DFT results

When the complex formed by C at the Si position and Mg at the Si position (C_Si–Mg_Si) in beta-silicon nitride (charge -2, atom: N with 1 C at 1.32 Å, 1 Si at 1.72 Å and 1 Mg at 2.02 Å, 1.3 Å from the defect) is calculated with PBEsol ΔSCF on r²SCAN geometries (remark: such values missed their lab check), the N 1s XPS chemical shift vs. the equivalent site in the defect-free crystal is -1.09 eV and the N 1s core-level binding energy shift relative to the average over N sites in the perfect crystal is -0.99 eV. When vacancy-mediated migration of Al in TiTaN₂ [I4₁/amd] (atomically ordered alloy, impurity substituting for nitrogen and paired with a vacant nitrogen site) is calculated with PBEsol on r²SCAN geometries (remark: the same calculation in r2SCAN missed its lab check), the Q at fixed vacancy concentration is 0.94 eV. When an isolated H⁰–Cs⁰ atom pair (lowest state found, E(AB) − E(A) − E(B)) is calculated with scalar-relativistic Hartree-Fock (remark: not checked against measurements), the interaction energy at a separation of 2 Å is -0.133 eV. When a Si dangling bond backed by two C and one N near the nitrided SiO₂/4H-SiC(112̄0) interface (0.6 Å into the 4H-SiC from interface 2, total charge 0, reaction: Si• + H2O → Si-OH + H) is calculated with HSE06 (remark: one path at one site in one model; the bonds that change differ from those named; an end point may not be fully relaxed; not checked against measurements), the energy of the transition state with respect to the neutral dangling bond plus free H₂O is 0.89 eV and the energy of the final state with respect to the neutral dangling bond plus free H₂O is 0.18 eV. When an isolated Cl⁰–Mo⁰ atom pair (collision treated classically, repulsive wall only, lowest state found, as a function of relative translational energy) is calculated with scalar-relativistic CCSD(T) (remark: not checked against measurements), the momentum-transfer cross section at 100 eV is 3.94 Å², the momentum-transfer cross section at 300 eV is 2.41 Å², the momentum-transfer cross section at 1000 eV is 1.22 Å² and the momentum-transfer cross section at 3000 eV is 0.588 Å². When gaseous TiCpF2 (name: (cyclopentadienyl)difluorotitanium) is calculated with ωB97X-D3(BJ), the shortest central atom–ligand distance d(Ti–C) is 2.328 Å, the longest Ti–C distance from the central atom to a ligand is 2.364 Å, the centre-to-ligand Ti–F distance is 1.801 Å, the θ_min(Cp–Ti–F) is 121 degrees, the maximum Cp_cent–Ti–F angle is 122 degrees and the angle F-Ti-F is 117 degrees. We ran RPBE on r²SCAN geometries on Pt migration by the interstitial mechanism in HfN [Fm-3m] (remark: not checked against measurements) and found that its activation energy for migration in three dimensions is 2.24 eV, its transition-state solution energy of Pt, highest saddle, vs. elemental bulk Pt is 10.38 eV, its energy of the true interstitial relative to the lowest-energy configuration, in which it occupies a host site is 1.77 eV and its migration barrier for purely interstitial diffusion, without occupying a host lattice site is 0.47 eV. We ran r2SCAN on the complex formed by substitutional Au and interstitial F (Au_Si–Fᵢ) in silicon (Si) (charge -1, C1 but nearly Cs symmetry, atom: the defect's F, with 1 Si as neighbours) and found that its largest principal self-force constant with all other atoms frozen is 28.6 eV/Å², its second-largest eigenvalue of the single-atom Hessian (all other atoms frozen) is 2.54 eV/Å² and its on-site force constant along the softest direction (all other atoms fixed) is 1.16 eV/Å². We ran LAK on ZrCuSi₂ [P4/nmm] (geometry optimized at the r²SCAN level) and found that its Sharvin conductance per unit area through the (001) plane is 0.373 ×10¹⁵ S/m², its Sharvin conductance per unit area through the (100) plane is 0.547 ×10¹⁵ S/m², its Sharvin conductance per unit area through the (110) plane is 0.502 ×10¹⁵ S/m², its Sharvin conductance per unit area through the (101) plane is 0.538 ×10¹⁵ S/m² and its Sharvin conductance per unit area through the (111) plane is 0.503 ×10¹⁵ S/m². When a Ga atom (bonded to 4 O; 3.35 Å from the defect) at interstitial H (charge -1; as H on metal; nearest metals In at 1.7 Å, Ga at 2.5 Å, Ga at 2.6 Å, Zn at 3.2 Å and Ga at 3.3 Å) in amorphous oxide with a metal composition of In:Ga:Zn = 2:2:1 is calculated with HSE06 on r²SCAN geometries (remark: such values missed their lab check; a learned potential made the glass; usually not the lowest form at this charge; includes a lasting rearrangement of the glass), the NQCC C_Q for Ga-71 is -15.1 MHz. When one Zn atom on free-standing monolayer 1H-WS2 with a vacancy of one W and three of its S neighbours (cut from the upper face) (where it lands from above) is calculated with r²SCAN+rVV10 (remark: this method missed its lab check), the Δz from the sheet mid-plane (positive upward) is 0.14 Å. We ran HSE06 on r²SCAN+rVV10 geometries on antipolar orthorhombic (Pbca) ZrO2 with Yb on 18.8% of the cation sites and compensating vacancies on 4.69% of the O sites (stress-free, one quasi-random Zr26Yb6O61 cell) (remark: not checked against measurements; a more distorted form of the stress-free antipolar phase is lower; 4f levels left out) and found that its calculated electronic band gap (counting any defect levels) is 5.21 eV. When diamond-structure Ge (Fd-3m) in which Al replaces 0.463% of the atoms (N_Al = 2.0×10²⁰ cm⁻³) (periodic arrangement of neutral dopant atoms, undoped bulk r2SCAN cell dimensions, without spin-orbit coupling, E_CBM evaluated at L) is calculated with LAK on r²SCAN geometries (remark: not checked against measurements), the band velocity at the Fermi surface normalized to the undoped band's (corrected for the dopant array's band folding) is 0.99, the spectral weight of the unfolded band at the Fermi surface is 97 %, the relative Al weight in the band's Fermi-surface states is 0.6 % and the pre-doping band weight on the replaced atom at EF is 0.5 %. We ran transition-state theory on optB88-vdW//r²SCAN+rVV10 on the reaction AlMe2(OiPr) → C5H12AlO* + H* (by C-H scission; AlMe2(OiPr) = isopropoxodimethylaluminium) on bare Cu(111) surface (0.88 nm² periodic slab, gas held at 10 Pa) (remark: r2SCAN+rVV10 missed its lab check on sticking probabilities; assumes that the H is carried off) and found that its log10 of the net rate per site in s⁻¹ at 150 °C, for this reaction in the absence of competing ones is 4.0, its log10 of the net rate per site in s⁻¹ at 250 °C, for this reaction in the absence of competing ones is 3.7, its log10 of the net rate per site in s⁻¹ at 350 °C, for this reaction in the absence of competing ones is 3.0 and its log10 of the net rate per site in s⁻¹ at 450 °C, for this reaction in the absence of competing ones is 2.5. We ran DD-PBE0 on HSE06 geometries on the complex formed by P at the N position and a missing N atom (P_N–v_N) in gallium nitride (GaN) (spin-1/2 center with charge 0, near-Cs symmetry) and found that its total net spin on gallium atoms is 0.64 electrons, its total net spin on nitrogen atoms is 0.37 electrons and its total net spin on phosphorus atoms is 0.00 electrons. We ran r2SCAN on a Zn atom (bonded to 5 O; to 4 O without the defect; 2.74 Å from the defect) at interstitial H (charge -1; as a hydroxyl; nearest metals Zn at 2.5 Å, Zn at 2.5 Å, Zn at 2.7 Å, Zn at 3.2 Å and Zn at 3.6 Å) in low-density a-InGaZnO₄ model with ρ = 5.53 g·cm⁻³ (remark: such values missed their lab check; a learned potential made the glass; it may ionize in a larger cell; metals trap two of the electrons, and in HSE06 such forms are almost never as stable as charge +1; includes a lasting rearrangement of the glass) and found that its ⁶⁷Zn NMR quadrupolar coupling parameter C_Q is -15.2 MHz and its quadrupolar asymmetry parameter ηQ is 0.76.